First-principles data

Crystal & Space group & System & Method & Mean linear-response U [eV] & Average intersite interaction V with the ligands from linear-response theory [eV] & PBEsol+U+V d-orbital weight at the VBM [%] \\
\hline
BaFe2O4 & Cmc21 & element: Fe & PBEsol+U+V & 6.26 & 1.48 & 13 \\